{"formula": "ZrGeO4", "sg": "C2/c", "case": "Ag substituting for Zr, 1 in 4", "xc": "GGA-PBEsol", "remark": "doubtful: it relaxed to a cell whose proportions differ from the given one's by over 8%", "computed widest DOS gap near the Fermi level E_F [eV]": 3.235, "computed electronic gap between occupied and empty levels [eV]": 0.000}
{"formula": "orthorhombic ZrAuZn₂", "sg": "Cmcm, No. 63", "xc": "HSEsol", "computed energy band gap [eV]": 0.0}